Crystal & Symmetry & System & Method & Remark & Energy of formation [eV/atom] & observed \\
\hline
LaAsSb & P4/nmm & - & SevenNet-0 (machine-learned potential) & - & -0.96 & - \\
BiInSb2S3Te3 & Pm & - & rev-vdW-DF2 & - & -0.28 & - \\
Al2Fe & Fddd & - & PET-OMat-S (machine-learned potential) & - & -0.30 & Al2Fe (P-1): formation enthalpy -81.59 kJ/mol, or -0.28187 eV/atom (298 K) \\
SrMgPd2Hg & I-4m2 & - & DFT (PBEsol) & - & -0.53 & - \\
Cu2CdGeS3Se & Cm & - & HSE06 hybrid DFT & - & -0.52 & - \\
PbRuBa2S6 & P4/mmm & - & MACE-MPA-0 (machine-learned potential) & - & -0.71 & - \\
inverse Heusler Fe2CoSi & F-43m & - & MACE-MPA-0 (machine-learned potential) & - & -0.33 & - \\
C2H10N2Se5 & P2_12_12 & - & LAK & doubtful: it includes the strain energy of another functional's geometry & -0.07 & - \\
FeTeSe & P2/m & - & r2SCAN meta-GGA & - & -0.12 & - \\
Ni2CuGa & P4/mmm & - & HSE06 hybrid DFT & doubtful: it includes the strain energy of another functional's geometry & -0.27 & - \\
ZnRh2Hf2 & Immm & - & SevenNet-l3i5 (machine-learned potential) & - & -0.79 & - \\
AlGa2Ni4Y & R-3m & - & SevenNet-0 (machine-learned potential) & - & -0.53 & - \\
TiV4Nb & F-43m & - & PET-OMat-S (machine-learned potential) & - & 0.00 & - \\
Li5NaSe6 & R32 & - & r²SCAN+D3(BJ) & doubtful: it includes the strain energy of another functional's geometry & -1.00 & - \\
Sn2Si2CGe3 & Cmm2 & - & DFT (PBEsol) & - & 0.32 & - \\
Mo3Ru3Ga2 & R3m & - & HSE06 hybrid DFT & - & -0.24 & - \\
Cd2CaSrO4 & I4/mmm & - & r2SCAN meta-GGA & - & -1.93 & - \\
CrNb5 & Cmmm & - & RPA@r²SCAN & - & 0.05 & - \\
Zn3STe2 & I2_12_12_1 & - & PET-OMat-S (machine-learned potential) & - & -0.39 & - \\
SnGaZn2 & Pmma & - & MACE-MPA-0 (machine-learned potential) & - & 0.06 & - \\
Pd7Mn3 & C2/m & spins ferromagnetic & vdW-DF-cx & doubtful: it includes the strain energy of another functional's geometry & -0.17 & - \\
LaCoSn6 & P4/mmm & - & r²SCAN+rVV10 & - & -0.08 & - \\
Ga2In2P2AsSb & C2 & - & r2SCAN meta-GGA & - & -0.34 & - \\
Ir6WMoGe8 & R3 & - & r2SCAN meta-GGA & - & -0.09 & - \\
Nb2Ta3V2C7 & R3m & - & SG4 & doubtful: it includes the strain energy of another functional's geometry & -0.59 & - \\
ZrMnCu2S4 & Fmm2 & - & DFT (PBEsol) & - & -0.75 & - \\
Au3MoTe4 & P-43m & - & HSE06 hybrid DFT & doubtful: it includes the strain energy of another functional's geometry & -0.04 & - \\
Y2MnZrS6 & R3 & - & DFT (PBEsol) & - & -1.60 & - \\
BiTi2Sb3 & Fmm2 & - & HSE06 hybrid DFT & doubtful: it includes the strain energy of another functional's geometry & -0.39 & - \\
Rh3CaGe2 & P6/mmm & - & HSE06 hybrid DFT & - & -0.90 & - \\
GaIn5P2As4 & P4mm & - & WC & doubtful: it includes the strain energy of another functional's geometry & -0.04 & - \\
Mg4PtCu3 & P4/mmm & - & HSE06 hybrid DFT & - & -0.34 & - \\